Calculated properties

formula; symmetry; system; method; result
In8P3Sb5; No. 99; S at the P position (site 1 of 3), 1 in 6; DFT (PBEsol); DOS within ~0.4 eV of EF 0.405 states/eV per atom
Ti2VPd9; No. 123; neutral Pd vacancy defect (site 1 of 4), 48-atom cell; r2SCAN+rVV10; "DOS within ~0.4 eV of EF 0.438 states/eV per atom; spin polarisation in the vicinity of the Fermi level 44.12 %; total spin magnetic moment of the cell 7.05 Bohr magnetons; maximum site-projected spin moment 1.962 Bohr magnetons"